DFT-LDA run on In₃Pb₄ (#166) finished: atomic volume = 27.4 Å³ per atom
r2SCAN meta-GGA run on AuBa₂CdPb₆ (#8) finished: minimum optical vibrational frequency = 19 cm⁻¹, highest zone-centre vibrational wavenumber excluding the longitudinal-optical (LO) shift = 130 cm⁻¹, frequency of Ba vibrating in phase with its periodic images = 50 cm⁻¹
r2SCAN meta-GGA run on Y2Se (P-3m1) finished: max. atomic moment = 0.24 Bohr magnetons, Js = 0.00 T, spin polarization ratio at the Fermi energy (absolute value) = 0.0 %, energy change from FM to the most stable non-FM ordering = -16 meV per magnetic atom
DFT (PBEsol) run on ErMg3 (Pm-3m) finished: formation enthalpy = -0.03 eV/atom